Simulation summary

Within r2SCAN meta-GGA, monoclinic SrSnO₃ (strontium tin oxide) (P2₁/m) is found to have a nearest-neighbour Sn–O distance of 1.93 Å and a nearest-neighbour Sr–O distance of 2.45 Å.
Within r²SCAN+rVV10, monoclinic La₆PTe₅ (C2/m) is found to have a nearest-neighbour La–P distance of 2.95 Å and a nearest-neighbour La–Te distance of 3.21 Å.
Within r²SCAN+rVV10, tetragonal Ba₂Ag₄SnSb₃ (P4̄m2) is found to have a nearest-neighbour Ag–Sb distance of 2.74 Å, a nearest-neighbour Ag–Sn distance of 2.87 Å and a nearest-neighbour Ba–Sb distance of 3.59 Å.
cubic ordered Ta₀.₅Nb₀.₅Mo (F4̄3m) was studied in r2SCAN meta-GGA, where its nearest-neighbour Nb–Mo distance equals 2.79 Å, its nearest-neighbour Ta–Mo distance equals 2.79 Å and its nearest-neighbour Ta–Nb distance equals 2.79 Å.
Within r2SCAN meta-GGA, Co3ZnGa2 (P4/mmm) is found to have a nearest-neighbour Co–Ga distance of 2.45 Å and a nearest-neighbour Co–Zn distance of 2.50 Å.
Within r²SCAN+rVV10, rhombohedral CsEuS₂ (R3̄m) is found to have a nearest-neighbour Eu–S distance of 2.83 Å and a nearest-neighbour Cs–S distance of 3.49 Å.
Within r2SCAN meta-GGA, tetragonal TaSiSb (P4/nmm) is found to have a shortest Si–Si distance of 2.59 Å, a nearest-neighbour Ta–Si distance of 2.67 Å and a nearest-neighbour Ta–Sb distance of 2.84 Å.
orthorhombic YZr₂Pb (Cmcm) was studied in r2SCAN meta-GGA, where its shortest Zr–Zr distance equals 3.12 Å and its nearest-neighbour Y–Pb distance equals 3.18 Å.
Within r²SCAN+rVV10, triclinic C₁₁H₈Cl₃HgN₃O (P1̄) is found to have a nearest-neighbour Hg–Cl distance of 2.42 Å.
monoclinic C₂H₈I₆N₄S₂ (C2/c) was studied in r²SCAN+rVV10, where its nearest-neighbour H–N distance equals 1.01 Å, its nearest-neighbour C–N distance equals 1.32 Å, its nearest-neighbour C–S distance equals 1.73 Å, its nearest-neighbour S–I distance equals 2.55 Å, its nearest-neighbour H–I distance equals 2.71 Å and its shortest I–I distance equals 2.80 Å.
Within r2SCAN meta-GGA, hexagonal Y₂Cu₃Ga₆ (P6̄2m) is found to have a nearest-neighbour Cu–Ga distance of 2.37 Å and a nearest-neighbour Y–Cu distance of 3.11 Å.
Zr4InGaC2 (P-6m2) was studied in r2SCAN meta-GGA, where its nearest-neighbour Zr–C distance equals 2.30 Å, its nearest-neighbour Zr–Ga distance equals 2.98 Å and its nearest-neighbour Zr–In distance equals 3.17 Å.
tetragonal Sr₂AuAl₄Si₃ (P4̄m2) was studied in r2SCAN meta-GGA, where its nearest-neighbour Al–Si distance equals 2.57 Å, its nearest-neighbour Au–Al distance equals 2.58 Å and its nearest-neighbour Sr–Au distance equals 3.35 Å.
Within r²SCAN+rVV10, triclinic AgCu₂PuCl₈ (P1̄) is found to have a nearest-neighbour Cu–Cl distance of 2.24 Å, a nearest-neighbour Pu–Cl distance of 2.58 Å and a nearest-neighbour Ag–Cl distance of 2.61 Å.
Within r²SCAN+rVV10, monoclinic Pt₂VSe₃ (P2₁/m) is found to have a nearest-neighbour Pt–Se distance of 2.43 Å and a nearest-neighbour V–Se distance of 2.44 Å.
Within r2SCAN meta-GGA, orthorhombic MnPd₃Au₂ (Cmmm) is found to have a nearest-neighbour Pd–Au distance of 2.76 Å and a nearest-neighbour Mn–Pd distance of 2.77 Å.